First-principles data

Task: estimate the r2SCAN meta-GGA result for a neutral vacant Hf site in ordered Hf0.5Zr0.5C [R-3m, #166] (+1% equibiaxial strain in (0001) ∥ cubic {111}, supercell size: 32 atoms, pure elemental reservoirs).
Answer: formation enthalpy 10.01 eV

Q: What does DFT (PBEsol) give for an ordered Si0.5Sn0.5(010) slab [Cm, #8] (6.3 Å film with H-terminated surfaces)?
A: The surface energy γ relative to the bulk crystal and gas-phase H2 is 0.248 J/m².

Task: estimate the PBE+D3(BJ) result for a sheet of Sn4S7Se [Pm] (2 layers).
Answer: average nearest-neighbor distance 2.591 Å, thickness between the outermost atoms 8.997 Å and mean interlayer distance 5.870 Å

Q: What does DFT (PBEsol) give for NiAs-type ScTe [P63/mmc]?
A: The density of states within about 0.2 eV of the Fermi energy is 0.769 states/eV per atom and the mean Fermi velocity ⟨vF⟩ is 3.462 10⁵ m/s.